Calculated properties

compound  system  functional  remark  result
wurtzite GaN  (Mn$_{\mathrm{Ga}}$ + Sn$_{\mathrm{Ga}}$) complex, charge +1, spin 2, about C1 symmetry, nucleus: Ga with 4 N at 1.94 to 1.96 Å, 3.16 Å from the atom with the most spin  HSE06  -  ⁶⁹Ga quadrupole coupling constant 6.06 MHz; η 0.80; Voronoi spin population of the atom 0.010 electrons; spin-up minus spin-down s occupation in the atom's PAW sphere 0.004 electrons; p-orbital spin population in the atom's PAW sphere 0.007 electrons; N$_{d}$↑ − N$_{d}$↓ in the atom's PAW sphere 0.001 electrons
monoclinic Ga$_{2}$O$_{3}$  (Be$_{\mathrm{Ga}}$ + Cl$_{\mathrm{O}}$) complex, charge +1, spin 1/2, on the Ga site with 4 O at a mean 1.84 Å and the O site with 3 Ga at a mean 1.91 Å, about C1 symmetry, nucleus: Ga with 4 O at 1.82 to 1.94 Å, 1.94 Å from the atom with the most spin  r2SCAN on HSE06 geometries  the sign means little, as η is near 1  ⁶⁹Ga quadrupole coupling constant 27.3 MHz